We ran HSE06 on Al-site Sc (ScAl) in alpha-Al2O3 (in its lowest form at each charge) (remark: not checked against measurements) and found that its P_min (q = 0), lowest principal value of the elastic dipole tensor Pij (P > 0 for expansion) is 10.6 eV, its middle principal value of the elastic dipole tensor Pij at q = 0 (positive = expands the crystal) is 13.5 eV and its maximum eigenvalue of the elastic dipole tensor Pij for q = 0 (positive = expansive) is 13.5 eV.
When Zn at an interstitial site (Zn_i) in sinoite (Si2N2O) (in the lowest form on its migration path) is calculated with r²SCAN (remark: not checked against measurements), the lowest principal value of the force dipole tensor at defect charge q = +2, Fermi level at the top of the valence band (positive when it dilates the crystal) is -14.7 eV, the middle principal elastic dipole moment at charge +2, Fermi level at VBM (sign convention: positive expands the crystal) is -13.4 eV and the largest principal elastic dipole component, q = +2, Fermi level referenced to and set at the VBM (positive sign for lattice dilation) is -10.9 eV.
We ran HSE06 on the C-N pair (CO–NO) in low quartz (SiO2) (in its lowest form at each charge) (remark: the supercell may bias an open shell's anisotropy; depends on the cell's size; not checked against measurements) and found that its P_min (q = 0), lowest principal value of the elastic dipole tensor Pij (P > 0 for expansion) is -13.5 eV, its middle principal value of the elastic dipole tensor Pij at q = 0 (positive = expands the crystal) is -4.5 eV and its maximum eigenvalue of the elastic dipole tensor Pij for q = 0 (positive = expansive) is 3.5 eV.
When the Nb-Sc pair (NbHf–ScHf) in monoclinic HfO2 (in its lowest form at each charge) is calculated with HSEsol (remark: the supercell may bias an open shell's anisotropy; not checked against measurements), the lowest principal value of the force dipole tensor at defect charge q = -1, Fermi level at the top of the valence band (positive when it dilates the crystal) is -4.6 eV, the middle principal elastic dipole moment at charge -1, Fermi level at VBM (sign convention: positive expands the crystal) is -1.4 eV and the largest principal elastic dipole component, q = -1, Fermi level referenced to and set at the VBM (positive sign for lattice dilation) is 2.9 eV.
We ran r²SCAN on the Hf-N pair (HfLa–NO) in A-type La2O3 (in its lowest form at each charge) (remark: the supercell may bias an open shell's anisotropy; not checked against measurements) and found that its lowest principal value of the force dipole tensor at defect charge q = +3, Fermi level at the top of the valence band (positive when it dilates the crystal) is -1.2 eV, its middle principal elastic dipole moment at charge +3, Fermi level at VBM (sign convention: positive expands the crystal) is 0.4 eV and its largest principal elastic dipole component, q = +3, Fermi level referenced to and set at the VBM (positive sign for lattice dilation) is 4.9 eV.
We ran r²SCAN on the Sc-Sc pair (ScZr–ScZr) in baddeleyite (ZrO2) (in its lowest form at each charge) (remark: the pair may not be bound; not checked against measurements) and found that its lowest principal value of the force dipole tensor at defect charge q = -2, Fermi level at the top of the valence band (positive when it dilates the crystal) is -3.3 eV, its middle principal elastic dipole moment at charge -2, Fermi level at VBM (sign convention: positive expands the crystal) is -2.4 eV and its largest principal elastic dipole component, q = -2, Fermi level referenced to and set at the VBM (positive sign for lattice dilation) is 6.0 eV.
We ran DD-r2SCAN on the Be-Ca pair (BeGa–CaGa) in gallium nitride GaN (in its lowest form at each charge) (remark: the pair may not be bound; not checked against measurements) and found that its lowest principal value of the force dipole tensor at defect charge q = -2, Fermi level at the top of the valence band (positive when it dilates the crystal) is 5.7 eV, its middle principal elastic dipole moment at charge -2, Fermi level at VBM (sign convention: positive expands the crystal) is 6.7 eV and its largest principal elastic dipole component, q = -2, Fermi level referenced to and set at the VBM (positive sign for lattice dilation) is 7.5 eV.
When Sr on Hf's site next to Ta on Hf's site in HfZrO4 [Pc] (an ordered alloy, in its lowest form at each charge) is calculated with DD-r2SCAN (remark: not checked against measurements), the lowest principal value of the force dipole tensor at defect charge q = -1, Fermi level at the top of the valence band (positive when it dilates the crystal) is 11.3 eV, the middle principal elastic dipole moment at charge -1, Fermi level at VBM (sign convention: positive expands the crystal) is 14.0 eV and the largest principal elastic dipole component, q = -1, Fermi level referenced to and set at the VBM (positive sign for lattice dilation) is 20.2 eV.
When Si-site Nb (NbSi) in 4H-SiC (in its lowest form at each charge) is calculated with r²SCAN (remark: not checked against measurements), the lowest principal value of the force dipole tensor at defect charge q = -1, Fermi level at the top of the valence band (positive when it dilates the crystal) is 9.7 eV, the middle principal elastic dipole moment at charge -1, Fermi level at VBM (sign convention: positive expands the crystal) is 16.0 eV and the largest principal elastic dipole component, q = -1, Fermi level referenced to and set at the VBM (positive sign for lattice dilation) is 16.0 eV.
When the La-La pair (LaCa–LaCa) in fluorite CaF2 (in its lowest form at each charge) is calculated with DD-r2SCAN (remark: the pair may not be bound; not checked against measurements), the lowest principal value of the force dipole tensor at defect charge q = +2, Fermi level at the top of the valence band (positive when it dilates the crystal) is 13.9 eV, the middle principal elastic dipole moment at charge +2, Fermi level at VBM (sign convention: positive expands the crystal) is 14.2 eV and the largest principal elastic dipole component, q = +2, Fermi level referenced to and set at the VBM (positive sign for lattice dilation) is 14.4 eV.
When Mg on Al's site next to Zn on Al's site in wurtzite AlN [P63mc] (in its lowest form at each charge) is calculated with HSE06 (remark: the spin is unsure; not checked against measurements), the lowest principal value of the force dipole tensor at defect charge q = +1, Fermi level at the top of the valence band (positive when it dilates the crystal) is 9.9 eV, the middle principal elastic dipole moment at charge +1, Fermi level at VBM (sign convention: positive expands the crystal) is 13.1 eV and the largest principal elastic dipole component, q = +1, Fermi level referenced to and set at the VBM (positive sign for lattice dilation) is 15.0 eV.
When Ti at an interstitial site (Ti_i) in wurtzite BeO [P63mc] (in the lowest form on its migration path) is calculated with PBEsol (remark: the supercell may bias an open shell's anisotropy; not checked against measurements), the lowest principal value of the force dipole tensor at defect charge q = +2, Fermi level at the top of the valence band (positive when it dilates the crystal) is 22.7 eV, the middle principal elastic dipole moment at charge +2, Fermi level at VBM (sign convention: positive expands the crystal) is 23.1 eV and the largest principal elastic dipole component, q = +2, Fermi level referenced to and set at the VBM (positive sign for lattice dilation) is 31.8 eV.
When the Au-Se pair (AuSi–SeSi) in Si (in its lowest form at each charge) is calculated with r²SCAN, the lowest principal value of the force dipole tensor at defect charge q = -1, Fermi level at the top of the valence band (positive when it dilates the crystal) is 4.1 eV, the middle principal elastic dipole moment at charge -1, Fermi level at VBM (sign convention: positive expands the crystal) is 5.3 eV and the largest principal elastic dipole component, q = -1, Fermi level referenced to and set at the VBM (positive sign for lattice dilation) is 5.3 eV.
When Ga-site Ag (AgGa) in CuAu-I ordered In0.5Ga0.5As (an ordered alloy, in its lowest form at each charge) is calculated with HSE06 (remark: not checked against measurements), the lowest principal value of the force dipole tensor at defect charge q = -1, Fermi level at the top of the valence band (positive when it dilates the crystal) is 0.4 eV, the middle principal elastic dipole moment at charge -1, Fermi level at VBM (sign convention: positive expands the crystal) is 3.1 eV and the largest principal elastic dipole component, q = -1, Fermi level referenced to and set at the VBM (positive sign for lattice dilation) is 3.1 eV.
We ran r²SCAN on Te on C's site next to a vacancy of C in C [Fd-3m] (in the lowest form on its migration path) (remark: depends on the cell's size; this method missed its lab check) and found that its P_min (q = 0), lowest principal value of the elastic dipole tensor Pij (P > 0 for expansion) is -5.6 eV, its middle principal value of the elastic dipole tensor Pij at q = 0 (positive = expands the crystal) is 47.5 eV and its maximum eigenvalue of the elastic dipole tensor Pij for q = 0 (positive = expansive) is 47.5 eV.
When a zinc divacancy (VZn–VZn) in zinc telluride ZnTe (in its lowest form at each charge) is calculated with HSE06 (remark: the pair may not be bound; not checked against measurements), the lowest principal value of the force dipole tensor at defect charge q = -3, Fermi level at the top of the valence band (positive when it dilates the crystal) is -10.8 eV, the middle principal elastic dipole moment at charge -3, Fermi level at VBM (sign convention: positive expands the crystal) is -7.5 eV and the largest principal elastic dipole component, q = -3, Fermi level referenced to and set at the VBM (positive sign for lattice dilation) is -6.6 eV.
We ran r²SCAN on the Si-Te pair (SiAl–TeAs) in aluminum arsenide AlAs (in its lowest form at each charge) (remark: the pair may not be bound; not checked against measurements) and found that its lowest principal value of the force dipole tensor at defect charge q = +2, Fermi level at the top of the valence band (positive when it dilates the crystal) is 4.0 eV, its middle principal elastic dipole moment at charge +2, Fermi level at VBM (sign convention: positive expands the crystal) is 4.0 eV and its largest principal elastic dipole component, q = +2, Fermi level referenced to and set at the VBM (positive sign for lattice dilation) is 4.9 eV.
When the Mg-Si pair (MgB–SiB) in c-BN (in its lowest form at each charge) is calculated with HSE06 (remark: not checked against measurements), the P_min (q = 0), lowest principal value of the elastic dipole tensor Pij (P > 0 for expansion) is 38.1 eV, the middle principal value of the elastic dipole tensor Pij at q = 0 (positive = expands the crystal) is 42.4 eV and the maximum eigenvalue of the elastic dipole tensor Pij for q = 0 (positive = expansive) is 44.7 eV.
When Al on Mg's site next to N on O's site in MgO [Fm-3m] (in its lowest form at each charge) is calculated with DD-r2SCAN (remark: not checked against measurements), the P_min (q = 0), lowest principal value of the elastic dipole tensor Pij (P > 0 for expansion) is -1.4 eV, the middle principal value of the elastic dipole tensor Pij at q = 0 (positive = expands the crystal) is -0.8 eV and the maximum eigenvalue of the elastic dipole tensor Pij for q = 0 (positive = expansive) is -0.8 eV.
When Ga on Sn's site next to Ta on Sn's site in rutile SnO2 [P42/mnm] (in its lowest form at each charge) is calculated with HSE06 (remark: the supercell may bias an open shell's anisotropy; not checked against measurements), the lowest principal value of the force dipole tensor at defect charge q = +1, Fermi level at the top of the valence band (positive when it dilates the crystal) is -13.6 eV, the middle principal elastic dipole moment at charge +1, Fermi level at VBM (sign convention: positive expands the crystal) is -9.5 eV and the largest principal elastic dipole component, q = +1, Fermi level referenced to and set at the VBM (positive sign for lattice dilation) is 1.4 eV.
When the In-vacancy pair (InTa–VTa) in rock-salt TaC [Fm-3m] (in the lowest form on its migration path) is calculated with r²SCAN (remark: a rival form or path lies close; not checked against measurements), the P_min, lowest principal value of the elastic dipole tensor Pij (P > 0 for expansion) is 2.1 eV, the intermediate eigenvalue of the elastic dipole tensor (positive for lattice expansion) is 4.7 eV and the highest principal component of the elastic dipole tensor, P_max (positive for expansion of the host) is 4.7 eV.
When Zr-site Be (BeZr) in cubic ZrN is calculated with PBEsol (remark: not checked against measurements), the P_min, lowest principal value of the elastic dipole tensor Pij (P > 0 for expansion) is -8.5 eV, the intermediate eigenvalue of the elastic dipole tensor (positive for lattice expansion) is -8.5 eV and the highest principal component of the elastic dipole tensor, P_max (positive for expansion of the host) is -2.8 eV.
We ran HSEsol on the Ca-Li pair (Ca_Ga–Li_i) in beta-Ga2O3 [C2/m] (in its lowest form at each charge) (remark: not checked against measurements) and found that its P_min (q = 0), lowest principal value of the elastic dipole tensor Pij (P > 0 for expansion) is 12.6 eV, its middle principal value of the elastic dipole tensor Pij at q = 0 (positive = expands the crystal) is 21.8 eV and its maximum eigenvalue of the elastic dipole tensor Pij for q = 0 (positive = expansive) is 26.4 eV.
When a Ti-vacancy complex (TiNi–VNi) in Ni (in the lowest form on its migration path) is calculated with RPBE (remark: this method missed its lab check), the P_min, lowest principal value of the elastic dipole tensor Pij (P > 0 for expansion) is -2.4 eV, the intermediate eigenvalue of the elastic dipole tensor (positive for lattice expansion) is -0.2 eV and the highest principal component of the elastic dipole tensor, P_max (positive for expansion of the host) is 0.7 eV.